Crystal	Symmetry	System	Method	Remark	Result
hydroxyl-terminated α-Al$_2$O$_3$(0001) (15.3 μ-OH/nm²)	-	band of the O-H stretch of OH bonded to two Al (the higher in wavenumber of 2 such; 2 modes per cell) at the reacting site before the step O-H* + Hf(MeCp)2Me(OMe) → O-Hf(MeCp)2(OMe)* + CH4, 1.4 nm² cell	r2SCAN+rVV10	not checked against measurements	surface-normal component of the infrared intensity per cell 25 km/mol
phosphosilicate glass with one P to eight Si (modelled as Si32P4O74)	-	one CO molecule, at one cell's bottleneck, in a ring of 8 Si and 8 O atoms, centred 1.76 Å from the nearest atom of the undisturbed glass, closest contact C to O 2.41 Å	r2SCAN+rVV10	the glass is a bond-switching model	jump distance 5.1 Å; net displacement of the most displaced host atom in the barrier-crossing event 0.5 Å; single-hop migration barrier from the shallower site (coarser settings) 0.98 eV; ΔE‡ for that one hop from the deeper to the shallower site (coarser settings) 1.09 eV
beta-Ga$_2$O$_3$	C2/m	Cu replacing Ga ($\mathrm{Cu_{Ga}}$), charge 0, spin 1, on the Ga site with 6 O at a mean 2.00 Å, about Cs symmetry, nucleus: O with 2 Ga at 1.83 Å and 1 Cu at 1.94 Å, 1.94 Å from the atom with the most spin	HSE	-	¹⁷O principal hyperfine coupling constant (smallest in magnitude) -29.3 MHz; ¹⁷O principal hyperfine coupling constant (middle by magnitude) -29.6 MHz; largest-magnitude principal value of the ¹⁷O hyperfine tensor -58.1 MHz; core-polarization contribution to the ¹⁷O isotropic hyperfine coupling constant 6.94 MHz
the aqueous conversion of [YCl2(OH)(H2O)4] (capped trigonal prismatic, singlet) to [YCl2(OH)(H2O)5] (dodecahedral, singlet)	-	balanced by liquid water	ωB97M-V/SMD//B3LYP-D4 with 12 explicit outer waters and a learned potential's vibrations	not checked against measurements; unsure by about 10 kJ/mol; a species may have a lower form	standard free energy change ΔG° at 25 °C 3.0 kJ/mol
gaseous Fe(O2CH)	-	name: (formato)iron	ωB97M-V//ωB97X-D3(BJ)	a ground state's spin is unsure	E(cation, optimized) − E(cation, neutral geometry) -0.24 eV; change in anion energy upon geometry optimization from the neutral structure -0.11 eV
Cu adsorbed on free-standing single-layer 2H-WSe$_2$	-	-	dielectric-dependent range-separated hybrid r2SCAN	such values missed their lab check	(+1/0) thermodynamic transition level above the valence band edge 1.40 eV; (+1/0) thermodynamic transition level below the conduction band edge 1.18 eV; absolute (+1/0) transition level (vacuum level = 0) -4.37 eV; (0/-1) thermodynamic transition level above the valence band edge 2.42 eV; (0/-1) thermodynamic transition level below the conduction band edge 0.16 eV; absolute (0/-1) transition level (vacuum level = 0) -3.35 eV
NiCl$_2$(10-14) surface	-	reaction Ni* + Cl* + H2(g) → NiH* + HCl(g) at a top Ni atom (originally bonded to 5 Cl), 1.44 nm² cell	r2SCAN+rVV10	not checked against measurements; a state may be metastable	reaction energy of the ligand's uptake 1.92 eV
the reaction CH2C* → CH2* + C* on Co(0001)	-	-	optB88-vdW//rev-vdW-DF2	not checked against measurements	Δ$_r$E for separately adsorbed species 0.74 eV
amorphous InGaZnO_x (In/Ga/Zn molar ratio 1/3/6)	-	O atom (bonded to 1 Ga and 2 Zn; 3.35 Å from the defect) at interstitial H (charge -1; as a hydroxyl; nearest metals Zn at 2.3 Å, Zn at 2.4 Å, Ga at 2.4 Å, Zn at 2.7 Å and Zn at 2.9 Å)	HSE06 on r2SCAN geometries	such values missed their lab check; a learned potential made the glass; metals trap two of the electrons, and in HSE06 such forms are almost never as stable as charge +1	¹⁷O QCC (C_Q) 4.81 MHz
MFM capacitor at V = 0 (film: Pca21 Hf$_{0.5}$Zr$_{0.5}$O$_2$ (111), both electrodes: Ru (0001))	-	6 cation planes thick, ordered alloy, hcp Ru strained to fit the film, abrupt single-domain model, polarization counted from cubic fluorite, with 1/2 O added for each outermost cation at its top interface, polarized toward the top interface, at the interface that the polarization points toward	r2SCAN+rVV10	not checked against measurements	surface density of contacts between the film's Zr and the electrode's Ru 13.3 per nm²; shortest contact distance between film Zr and electrode Ru atoms 3.27 Å; mean separation of film Zr and electrode Ru atoms in contact across the interface 3.47 Å
vacancy-compensated Y-doped Pca2₁ ZrO$_2$, Y on 6.25% of cation sites and vacancies on 1.56% of O sites	-	(111) film at 0% biaxial strain, one quasi-random Zr30Y2O63 cell, single domain, axis 1 the long one and 3 along the polarization as counted from fluorite	r2SCAN+rVV10	not checked against measurements	elastic stiffness C$_{44}$ 81 GPa; elastic stiffness C$_{55}$ 77 GPa; elastic stiffness C$_{66}$ 111 GPa
TiSi2	Fddd	Mn on Ti's site at the stacking fault on (001), with a shift of 1/4[110], axes b < a < c	PBEsol on r2SCAN geometries	not checked against measurements; this method finds another magnetic state	ΔE$_{seg}$ (site adjacent to the fault plane, nearest position, negative = segregation favored) -0.051 eV; ΔE$_{seg}$ (most favorable site near the fault, negative = segregation favored) -0.085 eV
TiN(111) with a mixed O/OH termination (O:OH = 2:1) filling all sites of the next N layer	-	Mo atom (in ClMoO2; bonded to 2 O and Cl, and to O of the surface) of the adsorbed product of the step O-H* + MoO2Cl2 → O-MoO2Cl* + HCl, coverage 1.08 per nm²	r2SCAN+rVV10	an idealized termination; the product may have lower forms	Mo–O bond length 1.70 Å; Mo–Cl bond length 2.25 Å; adsorbate–substrate bond distance d(Mo–O) 1.91 Å; height along the surface normal, measured from the adsorbate-free slab's topmost heavy atom 2.0 Å
bare (111)-oriented rhodium surface	-	surface Rh atom (bonded to 2 H and 9 Rh; 0.1 Å above the adsorbate-free surface's top heavy atom) beside the adsorbed product of the step SiH3* → SiH2* + H* (earlier: SiH4 dissociates at its bond to H), coverage 1.01 per nm²	r2SCAN on r2SCAN+rVV10 geometries	two H had left the Si atom beforehand, which the equation doesn't show; the product may have lower forms	ground-state Bader charge of Rh 0.04 e; Bader charge of Rh with the core hole (hole charge included) -0.09 e
amorphous InGaZnO_x (In/Ga/Zn molar ratio 3/2/1)	-	O atom (bonded to 2 In and 1 Ga at 1.83 to 2.11 Å), defect-free, quenched sample 1	LAK on r2SCAN geometries	such values missed their lab check; a learned potential made the glass; the sign means little, as η is near 1	¹⁷O QCC (C_Q) -3.95 MHz
Sb(OH)$_2$⁻ + OH dissociation channel of gas-phase Sb(OH)$_3$⁻	-	-	ωB97M-V//ωB97X-D3(BJ)	not checked against measurements	fragmentation energy at 0 K 2.94 eV
gas-phase dissociative electron attachment e⁻ + ZrCl(NMe2) → Zr(NMe2) + Cl⁻	-	-	B2GP-PLYP-D3(BJ)//ωB97X-D3(BJ)	not checked against measurements; a ground state's spin is unsure	thermochemical threshold E$_{th}$(0 K) 1.76 eV
CoSi2	Fm-3m	W migration by the vacancy mechanism, on Co's site, paired with a vacancy of Co	r²SCAN	not checked against measurements	solute–vacancy binding energy (positive = attractive) 0.88 eV
NiSi$_2$(553)	-	fluorite structure, unreconstructed, terrace ending in a whole Si-Ni-Si layer, vicinal to (111), lowest-energy edge termination in PBEsol at midway chemical potentials, whose least coordinated atom is Ni with 6 neighbours, stoichiometric	GGA-PBEsol	not checked against measurements	workfunction 4.67 eV
AuInLu	P-62m	r2SCAN structure	GGA-PBEsol	-	v$_F$ (Fermi-surface average) 6.26 ×10⁵ m/s
zincblende AsGa	F-43m	interstitial W atom ($\mathrm{W_{i}}$), in its lowest form at each charge	r²SCAN	-	(+2/+1) thermodynamic transition level above the valence band edge 0.25 eV; pressure coefficient of the (+2/+1) transition level relative to the valence band maximum -21 meV/GPa; linear pressure coefficient of E$_{CBM}$ − ε(+2/+1) 132 meV/GPa
unsupported (001) nanosheet comprising 6 cationic layers of orthorhombic Pca21-HfO$_2$	-	polar axis c, with 2 × (F⁻ added on the positive face and O replaced by F on the negative face) per 26 Å² cell, faces named by its polarization as cut	r2SCAN+rVV10	not checked against measurements; the film left that phase as it relaxed, and what it became depends on the search; the k-mesh can miss a band edge	ionization energy at the positive polar face 7.56 eV; ionisation potential at the negatively polarised face 7.56 eV; electron affinity of the positive polar surface 3.02 eV; EA of the negatively polarized surface 3.02 eV; calculated E$_{gap}$ (counting any surface states) 4.54 eV
gaseous AsI3	-	name: arsenic triiodide	CCSD(T)//ωB97X-D3(BJ)	-	VIE 9.01 eV
bilayer of WSSe (S-W-Se from the bottom) on MoSSe (S-Mo-Se from the bottom) in AbA CaC stacking	-	sites lettered from the bottom, anions in capitals, strained to a common lattice	rev-vdW-DF2	not checked against measurements	electrostatic potential step Δφ across the slab (vacuum above minus below) 1468.7 mV; interlayer C-mode frequency (rigid-layer approximation) 16.7 cm⁻¹; out-of-plane rigid-layer mode frequency 30.0 cm⁻¹
Si(100)-(2×1), with one F on each dimer atom	-	recoil ejection of SiF from the surface, kick 25° from the outward normal at a random open azimuth to the group SiF as a whole, which has 3 Si-Si bonds to the surface and whose Si lies 1.51 Å below the highest atom, 1.18 nm² cell at 0 K	HSE06 on r2SCAN geometries	the same calculation in r2SCAN missed its lab check on differences between elements' cohesive energies	frozen-fragment dissociation energy for loss of neutral SiF 6.29 eV
amorphous SiO2 of ordinary density, built by bond switching	-	reaction Si-O + H2O → Si-OH + H-O of one molecule with one Si-O bond, at one 1.61 Å bond picked as typical, with the attacked Si bonded to 4 O, and the leaving O to 2 Si at an angle of 166° to the bond	transition-state theory on r2SCAN+rVV10	not checked against measurements; the glass is a bond-switching model; may be several orders of magnitude too high; the highest of 2 saddles; rough, as the saddle's unstable mode wasn't resolved; the attacked bond doesn't fully break; a higher saddle may lie on the way; no tunnelling or back reaction	log₁₀ k (k in s⁻¹, from the reactant complex, 25 °C) -21.3; log₁₀ of the pseudo-first-order rate constant per bond in s⁻¹, in equilibrium with gas at 1 bar and 25 °C -21.8
rutile phase of TiO$_2$	-	(111) film at +2% biaxial strain, space group C2, the ideal rutile cell's axes a ≤ b	r2SCAN+rVV10	not checked against measurements; functionals give different space groups; undoped rutile TiO2 comes out much too soft	average polar displacement of Ti along a 0.001 Å; site-averaged Ti polar displacement δ$_b$ 0.001 Å; c component of the average Ti polar displacement 0.000 Å; formal-charge ionic polarization 0.2 μC/cm2
interstitial C at the Σ5 (310)[001] symmetric tilt grain boundary in CsCl-type RuAl	-	one solute atom per 0.84 nm²	GGA-PBEsol	not checked against measurements	Rice-Wang embrittlement energy per solute atom, signed negative for embrittlers and positive for cohesion enhancers, solute not redistributed after cleavage -0.68 eV
Pt(CH$_3$)(CO)(ads) → Pt(CH$_3$)(ads) + CO(ads) on Pt(111)	-	-	optB88-vdW//rev-vdW-DF2	the same calculation in rev-vdW-DF2 missed its lab check	transition-state energy relative to the adsorbed reactant 0.34 eV
the gas-phase dissociative electron attachment e⁻ + C2H3Cl → CHCl + CH2⁻	-	parent molecule: chloroethylene	B2GP-PLYP-D3(BJ)//ωB97X-D3(BJ)	not checked against measurements; a ground state's spin is unsure	thermochemical threshold E$_{th}$(0 K) 6.50 eV
first transition state in the aqueous oxidation of the Si-Si bond of Si(OH)F2-SiH3 (a cluster model of silicon) by peracetic acid	-	3 further explicit waters, etchant at 1 mol/L, multistep oxidation; at this point: Si-O forms and H transfer	ωB97M-V/SMD//B3LYP-D4	-	Si–Si(leaving group) Wiberg bond index 0.91; IAO atomic charge at the Si centre 1.60 e; IAO charge on the leaving Si 0.32 e; Si-O Wiberg bond order (forming bond) 0.21
wurtzite GaN	P63mc	interstitial N, in its lowest form at each charge	r²SCAN	not checked against measurements	lowest eigenvalue of the elastic dipole tensor in charge state +1, with the Fermi level at the VBM (positive for lattice expansion) 12.2 eV; second-largest principal value of the elastic dipole tensor P$_{ij}$ at q = +1 with the Fermi level at the valence band edge (positive sign for expansion) 13.9 eV; highest principal component of the elastic dipole tensor, P$_{max}$ (charge state +1, Fermi level at the valence band maximum, positive for expansion of the host) 22.0 eV